Compound  Space group  Method  Result
LiCo2Si  Fm-3m, No. 225  PET-OMat-S (machine-learned potential)  G_VRH 112.9 GPa; E_VRH 277.1 GPa; elastic stiffness constant C11 299.5 GPa; elastic stiffness constant C12 104.1 GPa; elastic stiffness constant C44 124.4 GPa; Voigt-Reuss-Hill Poisson ratio ν_VRH 0.227
CuIrSnSe4  Imma  MACE-MPA-0 (machine-learned potential)  G_VRH 27.06 GPa; E_VRH 71.44 GPa; Voigt-Reuss-Hill Poisson ratio ν_VRH 0.320; polycrystalline longitudinal elastic wave velocity vl 3.723 km/s; shear sound speed (polycrystalline) 1.915 km/s; Debye temperature from elastic constants 227.2 K
W2CrCN2  I4/mmm, No. 139  PET-OMat-S (machine-learned potential)  G_VRH 147.9 GPa; E_VRH 384.5 GPa; elastic stiffness constant C11 571.7 GPa; elastic stiffness constant C12 250.8 GPa; elastic stiffness constant C13 180.4 GPa; elastic stiffness constant C33 531.6 GPa
C5N4  R3c, No. 161  PET-MAD-S 1.6+D3(BJ) (machine-learned potential)  G_VRH 8.00 GPa; E_VRH 17.17 GPa; elastic stiffness constant C11 16.50 GPa; elastic stiffness constant C12 -0.10 GPa; elastic stiffness constant C13 1.13 GPa; elastic stiffness constant C33 24.49 GPa
Mo2Ba3O9  R-3m, No. 166  DFT-r2SCAN  G_VRH 57.54 GPa; E_VRH 145.8 GPa; elastic stiffness constant C11 210.7 GPa; elastic stiffness constant C12 69.53 GPa; elastic stiffness constant C13 56.21 GPa
YSO  P1, No. 1  SevenNet-0 (machine-learned potential)  G_VRH 28.93 GPa; E_VRH 76.86 GPa; maximum zone-centre vibrational frequency of the computational cell 580.3 cm-1; relative energy vs. the Cm ordering with 82% heteroatomic pairs -165.4 meV/atom; Voigt-Reuss-Hill Poisson ratio ν_VRH 0.329; polycrystalline longitudinal elastic wave velocity vl 5.203 km/s
Cu2BeGeS4  I-4, No. 82  PET-OMAD-S+D3(BJ) (machine-learned potential)  G_VRH 40.83 GPa; E_VRH 107.1 GPa; elastic stiffness constant C11 130.5 GPa; elastic stiffness constant C12 80.92 GPa; elastic stiffness constant C13 77.00 GPa; elastic stiffness constant C33 124.1 GPa
Nb5TaTi2  P42/mmc, No. 131  PET-MAD-S 1.6 (machine-learned potential)  G_VRH 15.36 GPa; E_VRH 44.19 GPa; elastic stiffness constant C11 135.7 GPa; elastic stiffness constant C12 109.5 GPa; elastic stiffness constant C13 110.5 GPa; elastic stiffness constant C33 139.5 GPa